HSE06 predicts that KNaBeGeCl₆ (R3) (biaxially strained by -2% in the (0001) plane) has a strain normal to the (0001) plane of 3.002 %.
r²SCAN predicts that LaZrPd6 (P4/mmm) (+1.5% uniaxial strain along [100], other dimensions held) has a mean distance to the nearest neighbour of 2.834 Å, a shortest distance from Zr to its first shell of neighbours of 2.802 Å and a longest distance from Zr to its first shell of neighbours of 2.919 Å.
LDA gives ZrMoWO8 (Cm) (+1.5% uniaxial strain along [010]) a calculated smallest direct gap of 2.750 eV.
r²SCAN gives Ca₂Ir₄InGe₃ (P-4m2) a volume of 18.7 Å³ per atom.
HSE06 predicts that Al₅N₂P₂As (I-4m2) (remark: doubtful) has a calculated smallest direct gap of 0.614 eV.
HSE06+D3 gives Li2TeCl6 (P-31m) a lattice constant a of 6.415 Å, a lattice constant c of 6.060 Å, a density of 2.724 g/cm³, a mean distance to the nearest neighbour of 2.545 Å, a shortest distance from Li to its first shell of neighbours of 2.569 Å and a longest distance from Li to its first shell of neighbours of 2.569 Å.
PBEsol predicts that PbCd4S5 (I4/mmm) (remark: without LO-TO splitting) has a highest zone-center phonon of 275 cm⁻¹.
PBEsol predicts that Sc₂BiSbO₆ (R3) has a bulk modulus of 67 GPa.
rMS-RPBEl predicts that U₂Nb (P6/mmm) has a density of states within about 0.2 eV of the Fermi level of 1.477 states/eV per atom and a mean Fermi velocity of 2.396 10⁵ m/s.
rMS-RPBEl gives Cd₂SnPbP₃Sb (P1) (remark: doubtful: the gap is so narrow that the bands may be crossed or inverted) a calculated smallest direct gap of 0.051 eV.
HSE06 gives K₂CaPbI₆ (Fm-3m) an electron effective mass of 0.33 electron masses.
rMS-RPBEl gives FePt₆Hg (P4/mmm) (remark: doubtful: it includes the strain energy of another functional's geometry) a formation energy of -0.12 eV per atom.
r²SCAN+D3(BJ) gives C₆H₂B₂Cl₂O₄ (P-1) (P = 2 GPa) (remark: doubtful) a hole mass (harmonic mean over directions) of 1.464 m_e.
rVV10 predicts that UGeS (P4/nmm) has a formation energy of -1.13 eV per atom.
HSE06 predicts that Cu₂HgSnSe₂Te₂ (P1) (P1 configuration, 67% heteroatomic pairs) has a calculated band gap of 0.32 eV.
PBEsol predicts that FrRb₂Ag₃Sb₂ (R-3m) has a bulk modulus of 20 GPa.